r²SCAN run on cubic Ag₃F₁₂Mg₄ (Im3̄) finished: spin wave stiffness = 32 meV Å², exchange stiffness = 0.05 pJ/m